compound & space group & case & method & remark & result \\
\hline
H1 I1 Li2 O1 (001) & Pnma & 9.7 Å slab & PW91 & - & ionization potential (IP) 5.81 eV \\
ordered In0.5Ga0.5S0.25Se0.75 & R3m & neutral gallium-on-indium antisite (site 1 of 2), 32-atom supercell & PBE+D3(BJ) & - & average outward relaxation of the first-neighbor shell around the defect -0.141 Å; maximum host-atom displacement Δr_max 0.171 Å \\
B2 C1 Se1 & R3m & sheet, 2-layer stack & HSE06@PBE & - & calculated min. direct gap 3.558 eV \\
orthorhombic PdSi & - & - & LDA & - & electronic density of states near the Fermi level (within about 0.2 eV) 0.239 states/eV per atom \\
MgCdZn2S4 & P3m1 & - & PBE & - & effective mass of electrons 0.18 m0 \\
orthorhombic HgO & - & substitutional fluorine impurity at the oxygen site, site fraction 1/16 & PBE+D3(BJ) & - & lattice parameter a 6.849 Å; b 5.430 Å; c lattice constant 3.594 Å; mean distance between the dopant and its 2 nearest neighbours 2.287 Å; change in average atomic volume -1.329 % \\
Fe2 Mn1 Ni3 (110) & Pmmm & 6.1 Å slab & r2SCAN & - & electronic density of states near the Fermi level (within about 0.2 eV) 0.782 states/eV per atom; DOS spin polarization near EF -64.60 %; largest local spin magnetic moment μ_spin 3.809 μB \\
Li2 N2 Sn1 (10-11) & P-3m1 & 5.0 Å slab & PBEsol & - & average nearest-neighbor distance 2.075 Å; slab thickness between the outermost nuclei 4.374 Å; minimum nearest-neighbour distance 1.960 Å \\
TiSiC2 & P3m1 & (11-20) surface, 4.9 Å film & PBE & - & ionization potential (IP) 4.22 eV \\
HfTiSi2 & P21/m & (110) surface, 6.0 Å film & PW91 & doubtful: it includes the strain energy of another functional's geometry & E_surf 2.08 J m-2 \\
Zn2SSe & P63mc & (10-10) surface, 6.7 Å film & PBEsol & - & E_surf 0.49 J m-2 \\
beta-GaN & - & substitutional tin impurity at the gallium site, site fraction 1/16 & PBEsol & doubtful & substitution energy 2.77 eV \\
ordered W0.5Mo0.5S1.5Se0.5 & Cm & sheet, 2-layer stack & PBE+D3(BJ) & doubtful & EA 4.51 eV \\
W3Ge2Si4 & C2/m & (001) surface, 9.0 Å film & PBEsol & - & calculated band-gap energy 0.00 eV \\
Sc1 Te10 V1 & Amm2 & sheet, thickness 1 layer & PBE+D3(BJ) & - & magnetization M 0.06 Bohr magnetons per atom \\
Hf4TaS6Te4 & P-3m1 & Cl substituting for Te (site 2 of 2), 1 in 16 & r2SCAN+D3(BJ) & - & electronic density of states near the Fermi level (within about 0.4 eV) 0.339 states/eV per atom \\
Bi5 Sb1 Te9 & - & neutral vacant tellurium site (site 7 of 9) in a sheet, 30-atom supercell & r2SCAN & doubtful & ionization potential (IP) 5.11 eV \\
Ge1 Si1 Ti1 (100) & Fdd2 & 7.3 Å slab & PBEsol & - & average nearest-neighbor distance 2.513 Å; slab thickness between the outermost nuclei 6.263 Å; minimum nearest-neighbour distance 2.487 Å \\
tetragonal WO3 & P4/ncc & substitutional niobium impurity at the tungsten site, site fraction 1/8 & PBE0 & - & calculated energy of the lowest unoccupied state relative to the highest occupied state 0.000 eV \\
orthorhombic OsB2 & Pmmn & Pt substituting for Os, 1 in 8 & MACE-MPA-0 (machine-learned potential) & - & substitution energy 1.21 eV \\
ordered Cd0.5Zn0.5S (11-20) & P3m1 & 4.0 Å slab & HSE06@PBE & - & calculated band-gap energy 3.66 eV \\
ordered In0.25Ga0.75Se0.5S0.5 & Pm & sheet, thickness 1 layer & PBE+D3(BJ) & - & EA 3.98 eV \\
N2 Ru1 Zr1 (11-20) & R-3m & 10.0 Å slab & PBE & - & average nearest-neighbor distance 2.132 Å; slab thickness between the outermost nuclei 8.249 Å; minimum nearest-neighbour distance 2.091 Å \\
ordered SrAl0.75Ga0.25Ge & P-6m2 & - & r2SCAN & doubtful: the cell and its end members may not have kept one structure & formation energy referenced to the P-6m2 phases of SrAlGe and SrGaGe 1.064 meV per atom \\